First-principles data

## β-Ge3N4 [P63/m], C substituting for N (site 2 of 2), 1 in 16
PBE+D3(BJ) results
remark: doubtful: it includes the strain energy of another functional's geometry
substitutional energy: 2.53 eV

## CoAg2Cu [P4mm, tetragonal]
PBEsol results
average volume per atom: 13.8 A^3/atom

## TiMoN2 [P-3m1, trigonal]
PBEsol results
remark: doubtful
electronic density of states near the Fermi level (within about 0.2 eV): 0.266 states/eV per atom
Fermi-surface average of v_F: 3.507 10⁵ m/s

## BPSO3 [P1]
PBEsol results
hole conductivity effective mass (directional harmonic mean): 2.121 m_0
polycrystalline shear modulus in the Voigt-Reuss-Hill approximation: 50.61 GPa
isotropic Young's modulus in the Voigt–Reuss–Hill (VRH) scheme: 115.5 GPa
highest Γ-point phonon frequency of the simulation cell: 1041 1/cm
energy relative to the composition-weighted average of BPO4 and BPS4 in their I-4 forms: 90.45 meV per atom
Poisson's ratio (Voigt–Reuss–Hill average): 0.141

## LaCo2Ge2 [I4/mmm, tetragonal], (100)-oriented surface, 6.0 Å film
r2SCAN results
electron work function: 3.83 eV

## GdRuPdSi2 [I-4m2, tetragonal], (100)-oriented surface, 8.2 Å film
r2SCAN results
total magnetic moment per atom: 1.47 Bohr magnetons per atom

## In2TeS2 [Cc]
r2SCAN+SOC results
calculated band gap: 1.44 eV

## Ba3In2O6 [I4/mmm, tetragonal], (101)-oriented surface, 12.4 Å film
PBEsol results
average nearest-neighbor distance: 2.239 Å
z_max − z_min of the slab's atomic positions: 11.72 Å
min. internuclear distance: 2.032 Å

## Pd3Sb2Se2 [C2/m]
RPBE results
electronic density of states near the Fermi level (within about 0.4 eV): 0.358 states/eV per atom

## TiV3Al2C2 [P3m1, trigonal], neutral aluminum antisite on the titanium site, 32-atom cell
optB88-vdW results
electronic density of states near the Fermi level (within about 0.4 eV): 0.510 states/eV per atom

## zinc-blende GaSb [F-43m], (110) surface, 8.8 Å film
SCAN results
IP: 4.70 eV
measured: ionisation energy 4.76 eV (single crystal, (110) face, photoelectric threshold)

## ordered In0.4Ga0.6P [R3m, rhombohedral]
PBEsol results
effective mass of electrons: 0.11 m_0